Simulation summary

With DD-RSH-CAM, we obtain for Zn_i in zircon-type ZrSiO4 (remark: a lower state may be missing; this method missed its lab check on levels) a zero-phonon line for hole capture in charge state +1 of 6.03 eV, a lattice reorganization energy λ (h⁺ capture, initial q = +1) of 1.14 eV, an average vibrational quantum for hole capture by a center of charge +1 of 85 meV, a classical activation energy for non-radiative capture of a hole by the defect with charge +1 of 5.25 eV, a PL peak position for radiative hole capture by the +1 charge state of 4.89 eV and an emission FWHM at 300 K for hole capture in charge state +1 of 0.76 eV.

With r²SCAN with HSE06 band edges, we obtain for Pd_B in BN (F-43m) a zero-phonon line for hole capture in charge state -1 of 3.55 eV, a lattice reorganization energy λ (h⁺ capture, initial q = -1) of 0.48 eV, an average vibrational quantum for hole capture by a center of charge -1 of 119 meV, a lower-bound Huang-Rhys factor for capture of a hole by the defect with charge -1 of 4.1, a classical activation energy for non-radiative capture of a hole by the defect with charge -1 of 4.86 eV and an emission FWHM at 300 K for hole capture in charge state -1 of 0.57 eV.

With r²SCAN with HSE06 band edges, we obtain for Rh_Zr in ordered Hf0.5Zr0.5O2 (Cmmm) a 0–0 transition energy for electron capture starting from charge state 0 of 3.40 eV, a Franck–Condon relaxation energy on electron trapping by the 0 charge state of 0.78 eV, a ⟨ħω⟩ (e⁻ capture, initial q = 0) of 78 meV, a lower bound on the Huang–Rhys factor S for electron capture in charge state 0 of 10.0, a classical nonradiative multiphonon (NMP) barrier for electron capture in charge state 0 of 2.20 eV and a luminescence band width at 300 K for capture of an electron by the defect with charge 0 of 0.61 eV.

With HSE06 hybrid DFT, we obtain for Ge_Se in ordered Mg0.125Zn0.875Se (F-43m) (an ordered alloy, on the 16e site with 4 Zn neighbours at a mean 2.47 Å) a zero-phonon line for hole capture in charge state -1 of 1.39 eV, a lattice reorganization energy λ (h⁺ capture, initial q = -1) of 0.42 eV, an average vibrational quantum for hole capture by a center of charge -1 of 23 meV, a lower-bound Huang-Rhys factor for capture of a hole by the defect with charge -1 of 18.3, a classical activation energy for non-radiative capture of a hole by the defect with charge -1 of 0.57 eV and a PL peak position for radiative hole capture by the -1 charge state of 0.97 eV.

With DD-RSH-CAM, we obtain for interstitial Ti in Al2SbAs (P-4m2) (an ordered alloy) (remark: a lower state may be missing; this method missed its lab check on levels) a 0–0 transition energy for electron capture starting from charge state +2 of 0.73 eV, a Franck–Condon relaxation energy on electron trapping by the +2 charge state of 0.12 eV, a ⟨ħω⟩ (e⁻ capture, initial q = +2) of 36 meV, a lower bound on the Huang–Rhys factor S for electron capture in charge state +2 of 3.5, a classical nonradiative multiphonon (NMP) barrier for electron capture in charge state +2 of 0.75 eV and a free-to-bound emission peak (radiative electron capture, initial q = +2) of 0.61 eV.

With r²SCAN+rVV10 with HSE06 band edges, we obtain for Au_Hf in 1T-HfS2 (remark: a charge may not be stable) a 0–0 transition energy for electron capture starting from charge state 0 of 1.15 eV, a Franck–Condon relaxation energy on electron trapping by the 0 charge state of 0.55 eV, a ⟨ħω⟩ (e⁻ capture, initial q = 0) of 24 meV, a lower bound on the Huang–Rhys factor S for electron capture in charge state 0 of 23.1, a classical nonradiative multiphonon (NMP) barrier for electron capture in charge state 0 of 0.16 eV and a luminescence band width at 300 K for capture of an electron by the defect with charge 0 of 0.41 eV.

With HSE06 hybrid DFT, we obtain for Pt on B's site in cubic BAs (F-43m) a zero-phonon line for hole capture in charge state -1 of 1.20 eV.

With DD-RSH-CAM, we obtain for Rh_Si in Si2CN4 (Aea2) a 0–0 transition energy for electron capture starting from charge state 0 of 4.78 eV, a Franck–Condon relaxation energy on electron trapping by the 0 charge state of 0.87 eV, a ⟨ħω⟩ (e⁻ capture, initial q = 0) of 115 meV, a classical nonradiative multiphonon (NMP) barrier for electron capture in charge state 0 of 4.37 eV, a free-to-bound emission peak (radiative electron capture, initial q = 0) of 3.90 eV and a luminescence band width at 300 K for capture of an electron by the defect with charge 0 of 0.76 eV.

With HSE06 hybrid DFT, we obtain for K_In in ordered In0.5Al0.5P (P-4m2) a zero-phonon line for hole capture in charge state -2 of 1.18 eV, a lattice reorganization energy λ (h⁺ capture, initial q = -2) of 0.32 eV, an average vibrational quantum for hole capture by a center of charge -2 of 26 meV, a lower-bound Huang-Rhys factor for capture of a hole by the defect with charge -2 of 12.6, a classical activation energy for non-radiative capture of a hole by the defect with charge -2 of 0.56 eV and a PL peak position for radiative hole capture by the -2 charge state of 0.85 eV.

With HSE06 hybrid DFT, we obtain for Sn_Mg in ordered Mg0.5Zn0.5Se (P-4m2) (an ordered alloy) a zero-phonon line for hole capture in charge state +1 of 1.51 eV, a lattice reorganization energy λ (h⁺ capture, initial q = +1) of 0.60 eV, an average vibrational quantum for hole capture by a center of charge +1 of 22 meV, a lower-bound Huang-Rhys factor for capture of a hole by the defect with charge +1 of 26.9, a classical activation energy for non-radiative capture of a hole by the defect with charge +1 of 0.34 eV and a PL peak position for radiative hole capture by the +1 charge state of 0.90 eV.

Calculations on Cr_i in rocksalt PbSe with r²SCAN+rVV10 with HSE06 band edges (remark: a lower state may be missing; a charge may not be stable; this method missed its lab check on levels) yield a 0–0 transition energy for electron capture starting from charge state +2 of 0.53 eV, a Franck–Condon relaxation energy on electron trapping by the +2 charge state of 0.22 eV, a ⟨ħω⟩ (e⁻ capture, initial q = +2) of 14 meV, a lower bound on the Huang–Rhys factor S for electron capture in charge state +2 of 14.9, a classical nonradiative multiphonon (NMP) barrier for electron capture in charge state +2 of 0.12 eV and a luminescence band width at 300 K for capture of an electron by the defect with charge +2 of 0.25 eV.

Calculations on Fe on Zn's site in MgZnO2 (Pmc21) (an ordered alloy) with r²SCAN with HSE06 band edges (remark: this method missed its lab check on levels) yield a zero-phonon line for hole capture in charge state 0 of 3.24 eV, a lattice reorganization energy λ (h⁺ capture, initial q = 0) of 0.89 eV, an average vibrational quantum for hole capture by a center of charge 0 of 69 meV, a lower-bound Huang-Rhys factor for capture of a hole by the defect with charge 0 of 12.8, a classical activation energy for non-radiative capture of a hole by the defect with charge 0 of 1.56 eV and an emission FWHM at 300 K for hole capture in charge state 0 of 0.63 eV.

With HSE06 hybrid DFT, we obtain for Rh_Li in LiNbO3-type LiTaO3 (remark: a charge may not be stable) a zero-phonon line for hole capture in charge state +1 of 3.78 eV, a lattice reorganization energy λ (h⁺ capture, initial q = +1) of 1.56 eV, an average vibrational quantum for hole capture by a center of charge +1 of 58 meV, a lower-bound Huang-Rhys factor for capture of a hole by the defect with charge +1 of 26.9, a classical activation energy for non-radiative capture of a hole by the defect with charge +1 of 0.79 eV and a PL peak position for radiative hole capture by the +1 charge state of 2.22 eV.

With DD-RSH-CAM, we obtain for Ir on Ga's site in CuAu-ordered GaAlAs2 (P-4m2) (an ordered alloy) a zero-phonon line for hole capture in charge state -1 of 1.02 eV, a lattice reorganization energy λ (h⁺ capture, initial q = -1) of 0.16 eV, an average vibrational quantum for hole capture by a center of charge -1 of 31 meV, a lower-bound Huang-Rhys factor for capture of a hole by the defect with charge -1 of 5.1, a classical activation energy for non-radiative capture of a hole by the defect with charge -1 of 1.16 eV and a PL peak position for radiative hole capture by the -1 charge state of 0.86 eV.

With DD-RSH-CAM, we obtain for Ir on Mg's site in MgZn3Se4 (P-43m) (an ordered alloy) a 0–0 transition energy for electron capture starting from charge state +1 of 2.38 eV, a Franck–Condon relaxation energy on electron trapping by the +1 charge state of 0.46 eV, a ⟨ħω⟩ (e⁻ capture, initial q = +1) of 22 meV, a lower bound on the Huang–Rhys factor S for electron capture in charge state +1 of 20.6, a classical nonradiative multiphonon (NMP) barrier for electron capture in charge state +1 of 2.01 eV and a free-to-bound emission peak (radiative electron capture, initial q = +1) of 1.92 eV.

Calculations on Si_Cd in ordered Mg0.75Cd0.25Te (P-43m) (an ordered alloy) with DD-RSH-CAM yield a zero-phonon line for hole capture in charge state 0 of 1.77 eV, a lattice reorganization energy λ (h⁺ capture, initial q = 0) of 0.47 eV, an average vibrational quantum for hole capture by a center of charge 0 of 19 meV, a lower-bound Huang-Rhys factor for capture of a hole by the defect with charge 0 of 24.3, a classical activation energy for non-radiative capture of a hole by the defect with charge 0 of 0.90 eV and a PL peak position for radiative hole capture by the 0 charge state of 1.30 eV.

Calculations on Rh_Ba in rhombohedral BaTiO3 with r²SCAN with HSE06 band edges (remark: a charge may not be stable) yield a zero-phonon line for hole capture in charge state 0 of 2.51 eV, a lattice reorganization energy λ (h⁺ capture, initial q = 0) of 1.88 eV, an average vibrational quantum for hole capture by a center of charge 0 of 30 meV, a lower-bound Huang-Rhys factor for capture of a hole by the defect with charge 0 of 62.4 and a classical activation energy for non-radiative capture of a hole by the defect with charge 0 of 0.05 eV.

With DD-RSH-CAM, we obtain for Li on Mo's site in 3R-MoS2 (R3m) a zero-phonon line for hole capture in charge state -2 of 0.75 eV, a lattice reorganization energy λ (h⁺ capture, initial q = -2) of 0.03 eV, a PL peak position for radiative hole capture by the -2 charge state of 0.72 eV and an emission FWHM at 300 K for hole capture in charge state -2 of 0.09 eV.

Calculations on Bi_Se in GeAsSe (Pnna) with r²SCAN+rVV10 with HSE06 band edges (remark: this method missed its lab check on levels) yield a zero-phonon line for hole capture in charge state -1 of 1.47 eV, a lattice reorganization energy λ (h⁺ capture, initial q = -1) of 0.13 eV, an average vibrational quantum for hole capture by a center of charge -1 of 23 meV, a lower-bound Huang-Rhys factor for capture of a hole by the defect with charge -1 of 5.5, a classical activation energy for non-radiative capture of a hole by the defect with charge -1 of 3.53 eV and an emission FWHM at 300 K for hole capture in charge state -1 of 0.20 eV.